Task: estimate the TASK result for oxygen interstitial close to the amorphous HfO2/amorphous Al2O3 interface (distance to interface 1 = 3.1 Å, in a-HfO2, local coordination 2 Hf + 1 O at q = +2, 3 Hf at q = -2) (remark: one site in one model; a metastable level in HSE06; the glass itself may hold the carrier; includes a wider rearrangement of the stack; the defect moves or rebonds away from this site; not converged with the cell's size; the same calculation in HSE06 missed its lab check).
Answer: Et − Ev (0/-1), a-HfO2 0.82 eV and Et − Ev (-1/-2), a-HfO2 0.17 eV

Q: What does HSE06 give for missing O atom with 2 H atoms added, near the boundary of amorphous HfO2 on amorphous SiO2 (5.5 Å into the a-HfO2 from interface 1) (remark: one site in one model; this method missed its lab check)?
A: The Et − Ev (+2/0), a-HfO2 is 3.68 eV.